{"compound": "the reactant complex of the gas-phase oxidative addition RhH(CO)3 + PH3 → RhH2(PH2)(CO)3", "system": "singlet", "method": "ωB97X-D3(BJ)", "P-H distance (bond that the reaction breaks) [Å]": 1.41, "P-H Mayer bond order (bond that the reaction breaks)": 0.95, "Rh-P distance (bond that the reaction forms) [Å]": 2.31, "Rh-P Mayer bond order (bond that the reaction forms)": 0.81, "Rh-H distance (bond that the reaction forms) [Å]": 3.24, "Rh-H Mayer bond order (bond that the reaction forms)": 0.00}
{"compound": "transition state of the gas-phase oxidative addition Ru(C2H5)Cp(CO) + PH3 → RuH(C2H5)(PH2)Cp(CO)", "system": "on the singlet potential energy surface", "method": "ωB97X-D3(BJ)", "P-H distance (breaking bond) [Å]": 1.43, "P-H Mayer bond order (breaking bond)": 0.84, "Ru-P distance (forming bond) [Å]": 2.47, "Ru-P Mayer bond order (forming bond)": 0.55, "Ru-H distance (forming bond) [Å]": 2.18, "Ru-H Mayer bond order (forming bond)": 0.12}